crystal	space group	system	measured	theory	result
lead cadmium tin sulfide Pb₂CdSn₃S₆	P-1	Al dopant on a Cd site, substitution level 1/4	-	PBEsol	a-axis lattice constant 4.088 angstrom; unit cell dimension b 8.159 angstrom; unit cell dimension c 9.098 angstrom; average nearest-neighbor distance at the 6-coordinate dopant site 2.537 angstrom; relative variation of the volume per atom -0.846 %
Ti-Ag compound Ti₂Ag	I4/mmm	-	a = 2.96, c = 11.85 Å (MoSi2 type (C11b), converted to the accepted unit cell)	PBEsol	a-axis lattice constant 2.891 angstrom; unit cell dimension c 11.91 angstrom